r2SCAN+rVV10 gives the reaction N-H* + SiMe3(NMe2) → N-SiMe3* + HNMe2 (first ligand exchange) on TiN(111), with a full layer of NH in the places of the next N (0.93 nm² cell) (remark: this method missed its lab check on barriers) an activation barrier (from the adsorbed state) of 2.56 eV, a transition-state energy (relative to the separated reactants) of 1.90 eV, a reverse barrier (from the adsorbed products) of 1.67 eV and an overall barrier (largest rise from any state to a later one, desorption included) of 2.56 eV. PBEsol on HSE06 geometries gives a nearest-neighbor N_{i}–C_{Si} pair in Si-I (charge 0, spin 1/2, about C1 symmetry, nucleus: Si with 4 Si at 2.36 to 2.44 Å, 5.74 Å from the atom with the most spin) (remark: the isotropic part lacks core polarization) an isotropic ²⁹Si hyperfine coupling a of -59.3 MHz and an axial ²⁹Si hyperfine coupling b (A∥ = a + 2b) of -4.40 MHz. r2SCAN predicts that Se-doped InP (F-43m, 6.25% of P sites substituted, 1.2×10²¹ cm⁻³) (periodically repeated neutral impurity, at the pure host's r2SCAN+rVV10 lattice constants, SOC not included) (remark: not checked against measurements) has a dopant scattering potential for electrons (rms matrix element times cell volume, between states 1.07 Å⁻¹ apart and 0.81 eV from the band edge) of 42 eV Å³. r2SCAN+rVV10 gives a surface O atom (bonded to 3 Mo, and to Hf of the adsorbate; 0.1 Å above the adsorbate-free surface's top heavy atom; one of 2 alike) beside reacted Hf(NMe2)4 (split into C6H18HfN3 (on Mo and O) and C2H6N (on Mo)) on Mo(110)-(2×1) with 0.5 ML of O in threefold hollow sites (adsorbate coverage of 0.89 per nm²) (remark: other products may be lower) a shortest bond length O-Mo of 2.06 Å, a longest bond length O-Mo of 2.18 Å and a bond length O-Hf (to the adsorbate) of 2.19 Å. r2SCAN gives an O atom (bonded to 1 In, 1 Ga and 2 Zn; 3.45 Å from the defect) at an O vacancy (charge 0; the missing O was bonded to 1 In, 1 Ga and 2 Zn; nearest metals Zn at 1.5 Å, Ga at 2.0 Å, Zn at 2.3 Å, In at 2.9 Å and Ga at 3.3 Å) in InGaZnO4 in the amorphous phase (remark: such values missed their lab check; a learned potential made the glass) a quadrupole coupling C_Q of ¹⁷O of -1.27 MHz and a field-gradient asymmetry η of 0.61. harmonic transition-state theory on r2SCAN+rVV10//rev-vdW-DF2 predicts that the surface reaction CH3F* → CH3* + F* on the Al-terminated γ-TiAl(110) surface (remark: the same calculation in rev-vdW-DF2 missed its lab check on barriers; the energy of spin polarization is rev-vdW-DF2's; the program warned about an electronic state; the slab's lower magnetic state isn't used) has a log10 of the forward rate constant in s⁻¹ (200 °C) of 6.7, a log10 of the forward rate constant in s⁻¹ (300 °C) of 7.8, a log10 of the forward rate constant in s⁻¹ (400 °C) of 8.6, a log10 of the backward rate constant in s⁻¹ (300 °C, per site at unit coverages) of -7.6 and a log10 of the reaction probability per collision from the gas (300 °C) of -4.2. rev-vdW-DF2 predicts that one antimony atom incorporated on the silicon sublattice in the outermost plane of the silicon-terminated (011) face of IrSi (shortest axis b, longest axis c) has a height of Sb above the clean surface's top atoms of 0.67 Å, a displacement of Sb from the lattice site of 0.69 Å, a distance from Sb to the nearest Ir of 2.72 Å, a distance from Sb to the nearest Si of 2.94 Å, a Bader charge of Sb of 0.49 e and a largest displacement of a host atom of 0.25 Å. PBE0-D3(BJ) gives gaseous MoF4 a Mo-F distance (centre to ligand) of 1.848 Å, an intrinsic atomic orbital charge on the central Mo of 1.93 e and a Bader charge on the central Mo of 2.48 e. r2SCAN+rVV10 gives a free-standing (10-10) film of 2 cation layers cut from wurtzite (P63mc) GaN (bare) (remark: not checked against measurements; the film left that phase as it relaxed, and what it became depends on the search; the k-mesh can miss a band edge) an ionisation energy (mean of both faces) of 5.96 eV, an electron affinity (mean of both faces) of 3.43 eV and a theoretical band gap (counting any surface states) of 2.53 eV. r2SCAN on r2SCAN+rVV10 geometries gives a surface F atom (bonded to Al, and to Zr of the adsorbate; 0.3 Å above the adsorbate-free surface's top heavy atom) beside intact adsorbed ZrCl4 on amorphous Al2O3 surface at a coverage of 7.2 F atoms per nm² (adsorbate coverage of 0.90 per nm²) (remark: one small patch, and a learned potential made the glass; the surface is metastable, as it has a lower form; a bond of the surface opens) a Bader charge of F (ground state) of -0.81 e and a Bader charge of F (with the core hole, counting its charge) of -0.04 e. r2SCAN predicts that O_{i} in rutile MgF2 (P42/mnm) (remark: the spin is unsure; a lower state may be missing) has a local moment on the O atom (charge -1, in its PAW sphere) of 0.67 μB. HSE06 gives a nearest-neighbor N_{O}–N_{O} pair in wurtzite ZnO (P63mc) (charge -1, spin 1/2, about Cs symmetry, nucleus: Zn with 1 N at 1.94 Å and 3 O at 1.99 to 2.02 Å, 1.94 Å from the atom with the most spin, mean of 2 alike) a quadrupole coupling eQVzz/h of ⁶⁷Zn of -16.7 MHz, a field-gradient asymmetry η of 0.47, a net spin on the atom (in its Voronoi cell) of 0.019 electrons, a net s spin on the atom (in its PAW sphere) of 0.001 electrons, a net p spin on the atom (in its PAW sphere) of 0.006 electrons and a net d spin on the atom (in its PAW sphere) of 0.013 electrons. CCSD(T)//ωB97X-D3(BJ) gives the gas-phase ion-pair formation e⁻ + BMe3(NH3) → BMe2(NH3)⁺ + CH3⁻ + e⁻ (remark: not checked against measurements) a thermochemical threshold energy at 0 K of 8.69 eV. r2SCAN+rVV10 predicts that zinc blende AlN with Yb on 16.7% of the cation sites (stress-free, one quasi-random Al40Yb8N48 cell) has a volume per cation site of 22.66 Å³. PBEsol on r2SCAN geometries predicts that an Y-atom interstitial in amorphous SiCN:H film material with hydrogen concentration of 39 at.% (charge q = +3, EF − E_VBM = Eg/2, mean of the per-cell minimum-energy sites) (remark: not checked against measurements; the glass is a bond-switching model; the glass settled further in some cells) has a solution energy (against bulk Y) of 2.46 eV and a solution energy (against a free Y atom) of -2.16 eV. scalar-relativistic PBE0 predicts that an isolated neutral Ni–Rb atom pair (lowest-energy state found, with respect to the isolated atoms) (remark: not checked against measurements) has an interaction energy (0.6 Å apart) of 931.6 eV, an interaction energy (0.7 Å apart) of 536.9 eV, an interaction energy (0.8 Å apart) of 300.7 eV, an interaction energy (0.9 Å apart) of 174.6 eV, an interaction energy (1 Å apart) of 105.2 eV and an interaction energy (1.1 Å apart) of 64.84 eV. transition-state theory on r2SCAN+rVV10 gives the reaction Si-O + H2O → Si-OH + H-O of one molecule with one Si-O bond in La2Si2O7 glass (at one 1.61 Å bond chosen for a low-energy saddle point, where the Si under attack has 4 O neighbours and the leaving O has 1 Si and 2 La, its other bonds lying at 115° and 144° to this one) (remark: not checked against measurements; a learned potential made the glass; other bonds change too; the highest of 2 saddles; includes the molecule's move from another atom, where it may react more easily; the attacked bond doesn't fully break; no tunnelling or back reaction) a log10 of the prefactor in s⁻¹ (including the zero-point term, 25 °C) of 13.3, a log10 of the prefactor in s⁻¹ (including the zero-point term, 400 °C) of 13.2 and a log10 of the prefactor in s⁻¹ (including the zero-point term, 900 °C) of 13.3. ωB97M-V//ωB97X-D3(BJ) predicts that the unimolecular decomposition CFClI2⁻ → Cl + CFI2⁻ in vacuum (remark: not checked against measurements) has a dissociation energy at 0 K of 2.40 eV. r2SCAN ΔSCF on r2SCAN+rVV10 geometries gives an O atom (in a molecule with no bond to the surface; bonded to C and Si; accepting an H bond from O) of intact adsorbed (3-aminopropyl)triethoxysilane on amorphous SiO2 with a surface OH density of 4.1 nm⁻² (adsorbate coverage of 0.69 per nm²) (remark: not checked against measurements; one small patch, and a learned potential made the glass; the surface is metastable, as it has a lower form) a core-level O 1s binding-energy shift (relative to O bonded to C and Si in gaseous APTES) of 0.95 eV, an initial-state part of the O 1s shift (relative to O bonded to C and Si in gaseous APTES) of 1.64 eV and a final-state (screening) part of the O 1s shift (relative to O bonded to C and Si in gaseous APTES) of -0.69 eV. rev-vdW-DF2 predicts that the AbC/AcB structure of antiparallel (AP) bilayer PtS2 (stacking order: bottom → top, anions: uppercase) (remark: not checked against measurements) has a valence band maximum relative to the vacuum above of -5.966 eV and a conduction band minimum relative to the vacuum above of -4.931 eV. r2SCAN+rVV10 predicts that the reaction HfCp(NMe2)3 → C11H22HfN3* + H* (by C-H scission; HfCp(NMe2)3 = (cyclopentadienyl)tris(dimethylamido)hafnium) at a full inhibitor layer of diethyl sulfide (bound by Et2S → C2H5S* + C2H5*; 2.7 per nm²) on bare W(110) (1.48 nm² cell) (remark: the inhibitors move aside, over an unknown barrier) has a reacting C-H distance at the transition state of 1.72 Å, a reacting H-W distance at the transition state of 1.85 Å and a reacting C-W distance at the transition state of 2.66 Å. r2SCAN with semicore states predicts that a Zn atom (bonded to 5 O at 1.95 to 2.47 Å) in amorphous phase of In-Ga-Zn-O with 5:1:6 cation stoichiometry (pristine structure from quench run 1) (remark: such values missed their lab check; a learned potential made the glass; the sign means little, as η is near 1) has a quadrupole coupling C_Q of ⁶⁷Zn of -17.1 MHz. ωB97M-V//ωB97X-D3(BJ) predicts that GaO⁻ formation by electron attachment to gas-phase GaOF with loss of a neutral fluorine atom (remark: not checked against measurements) has a thermochemical threshold energy at 0 K of 2.06 eV. r2SCAN gives F_O in amorphous In-Ga oxide (In:Ga = 1:5) (charge -1, as a fluoride ion, with two electrons trapped near it, with F bonded to Ga at 1.89 Å, Ga at 1.91 Å) (remark: a learned potential made the glass) a highest harmonic wavenumber of the defect's atoms, with the host held of 516 cm-1 and a Bader charge of that F of -0.80 e.